## Cs2Ni3S4 (Fddd), temperature: 600, bands: hse06, doping: 21
Boltzmann transport at a constant relaxation time (r2SCAN's bands fitted to HSE06's, with spin-orbit coupling) results
p-type Seebeck coefficient S (CRTA, p = 10²¹ cm⁻³, T = 600 K): 115 μV K⁻¹
hole transport effective mass at 600 K and a carrier density of 10²¹ cm⁻³: 1.56 m₀
hole complexity factor at 600 K and p = 10²¹ cm⁻³: 1.6
power factor S²σ at optimal hole doping at 600 K for a relaxation time of 10 fs: 26.9 μW/(cm K²)
p-type PF_max (best axis, 600 K, τ = 10 fs): 40.4 μW/(cm K²)
ratio of the maximum p-type power factor along the best axis to the worst-axis power factor at the same carrier concentration and 600 K: 1000

## sulvanite-type copper niobium sulfide, temperature: 600, bands: hse06, doping: 21
Boltzmann transport at a constant relaxation time (r2SCAN's bands fitted to HSE06's, with spin-orbit coupling) results
p-type Seebeck coefficient S (CRTA, p = 10²¹ cm⁻³, T = 600 K): 122 μV K⁻¹
hole transport effective mass at 600 K and a carrier density of 10²¹ cm⁻³: 1.11 m₀
hole complexity factor at 600 K and p = 10²¹ cm⁻³: 3.0
power factor S²σ at optimal hole doping at 600 K for a relaxation time of 10 fs: 38.9 μW/(cm K²)
p-type PF_max (best axis, 600 K, τ = 10 fs): 38.9 μW/(cm K²)
ratio of the maximum p-type power factor along the best axis to the worst-axis power factor at the same carrier concentration and 600 K: 1.0

## cubic thallium hexachlorostannate (Fm-3m, No. 225), temperature: 600, doping: 21
a constant relaxation time in r2SCAN results
p-type Seebeck coefficient S (CRTA, p = 10²¹ cm⁻³, T = 600 K): 216 μV K⁻¹

## tetragonal Rb2CaH4 (I4/mmm, No. 139), temperature: 600, bands: hse06, doping: 21
Boltzmann transport at a constant relaxation time (r2SCAN's bands fitted to HSE06's, with spin-orbit coupling) results
p-type Seebeck coefficient S (CRTA, p = 10²¹ cm⁻³, T = 600 K): 183 μV K⁻¹
hole transport effective mass at 600 K and a carrier density of 10²¹ cm⁻³: 3.08 m₀
hole complexity factor at 600 K and p = 10²¹ cm⁻³: 1.6
power factor S²σ at optimal hole doping at 600 K for a relaxation time of 10 fs: 30.7 μW/(cm K²)
p-type PF_max (best axis, 600 K, τ = 10 fs): 33.4 μW/(cm K²)
ratio of the maximum p-type power factor along the best axis to the worst-axis power factor at the same carrier concentration and 600 K: 1.3

## Chevrel-phase Li2Mo3S4, temperature: 600, bands: hse06, doping: 21
Boltzmann transport at a constant relaxation time (r2SCAN's bands fitted to HSE06's, with spin-orbit coupling) results
p-type Seebeck coefficient S (CRTA, p = 10²¹ cm⁻³, T = 600 K): 182 μV K⁻¹
hole transport effective mass at 600 K and a carrier density of 10²¹ cm⁻³: 4.90 m₀
hole complexity factor at 600 K and p = 10²¹ cm⁻³: 0.8
power factor S²σ at optimal hole doping at 600 K for a relaxation time of 10 fs: 19.1 μW/(cm K²)
p-type PF_max (best axis, 600 K, τ = 10 fs): 24.7 μW/(cm K²)
ratio of the maximum p-type power factor along the best axis to the worst-axis power factor at the same carrier concentration and 600 K: 1.5

## rhombohedral Sr3NbON3 (R3m, No. 160), temperature: 600, bands: hse06, doping: 21
Boltzmann transport at a constant relaxation time (r2SCAN's bands fitted to HSE06's, with spin-orbit coupling) results
p-type Seebeck coefficient S (CRTA, p = 10²¹ cm⁻³, T = 600 K): 80 μV K⁻¹
hole transport effective mass at 600 K and a carrier density of 10²¹ cm⁻³: 1.93 m₀
hole complexity factor at 600 K and p = 10²¹ cm⁻³: 0.6
power factor S²σ at optimal hole doping at 600 K for a relaxation time of 10 fs: 11.6 μW/(cm K²)
p-type PF_max (best axis, 600 K, τ = 10 fs): 11.9 μW/(cm K²)
ratio of the maximum p-type power factor along the best axis to the worst-axis power factor at the same carrier concentration and 600 K: 1.1